Computed values

compound & case & theory & remark & result \\
\hline
dissociation of adsorbed Si₂H₆ into adsorbed SiH₃SiH₂ and H on Co/Si-terminated CoSi(100) with 8.5 preadsorbed Cl atoms per nm² & 1.17 nm² cell & rev-vdW-DF2 & this method missed its lab check on clean surfaces' barriers; the surface itself rearranges; the layer rearranges into a higher form than its reference, and a lower one may exist & reverse Ea relative to isolated adsorbed products 0.55 eV \\
reaction of adsorbed Si₂H₆ with adsorbed chlorine to form adsorbed SiH₃SiH₂ and adsorbed HCl on Ni/Si-terminated NiSi(111) carrying 6.9 preadsorbed Cl atoms per nm² & 1.16 nm² cell & RPBE//rev-vdW-DF2 & the surface itself rearranges & reverse Ea relative to isolated adsorbed products 1.31 eV \\
decomposition of adsorbed HCOOH to adsorbed HCO and adsorbed OH on Mo(321) with 10.8 preadsorbed F atoms per nm² & 1.11 nm² cell & r2SCAN+rVV10//rev-vdW-DF2 & the same calculation in rev-vdW-DF2 missed its lab check on clean surfaces' barriers; the layer rearranges into a higher form than its reference, and a lower one may exist & reverse Ea relative to isolated adsorbed products 1.49 eV \\
the reaction Ir(CH2CHCH2)(CH2CCH2)* → Ir(CH2CHCH2)* + CH2CCH2* on Si-terminated IrSi(011) (axes b < a < c) precovered with 15.3 Si per nm² & 1.57 nm² cell & rev-vdW-DF2 & this method missed its lab check on clean surfaces' barriers; the surface itself rearranges; an adsorbed state may be short-lived; the saddle has no imaginary mode on a rigid slab; the layer is metastable; the saddle is mainly another motion than the bond's breaking & reverse Ea relative to isolated adsorbed products 2.68 eV \\
the reaction HF* → F* + H* on Ru(0001) precovered with 11.8 F per nm² & 1.02 nm² cell & RPBE//rev-vdW-DF2 & - & reverse Ea relative to isolated adsorbed products 0.69 eV; ETS − E(gas-phase reactant) 1.61 eV \\
H elimination from adsorbed SiH₃Cl to adsorbed SiH₂Cl on Si-terminated PtSi(011) (lattice axes b < a < c) carrying 6.3 Cl/nm² & 1.58 nm² cell & r2SCAN+rVV10//rev-vdW-DF2 & the same calculation in rev-vdW-DF2 missed its lab check on clean surfaces' barriers; the surface itself rearranges & reverse Ea relative to isolated adsorbed products 0.79 eV \\
surface reaction Si₃H₈* → SiH₃SiH₂SiH₂* + H* on silicon-terminated NbSi₂(101̄2) precovered with 7.8 CH₃O/nm² & 1.53 nm² cell & r2SCAN+rVV10//rev-vdW-DF2 & the same calculation in rev-vdW-DF2 missed its lab check on clean surfaces' barriers; the surface itself rearranges; the layer rearranges into a higher form than its reference, and a lower one may exist; the barrier may be too high, as the path starts above the reactants' lowest state & reverse Ea relative to isolated adsorbed products 1.75 eV \\
SiH₂Cl₂(ads) → SiH₂Cl(ads) + Cl(ads) on TaSi₂(101̄2) (Si termination, Br precoverage 7.9 nm⁻²) & 1.53 nm² cell & optB88-vdW//rev-vdW-DF2 & the same calculation in rev-vdW-DF2 missed its lab check on clean surfaces' barriers; the surface itself rearranges; the layer rearranges into a lower form than its reference; the layer rearranges into a higher form than its reference, and a lower one may exist; an adsorbed state may be short-lived; the layer has a lower arrangement that the search missed; may include a further rebuilding of the surface; only an estimate, as no saddle converged & reverse Ea relative to isolated adsorbed products 1.80 eV \\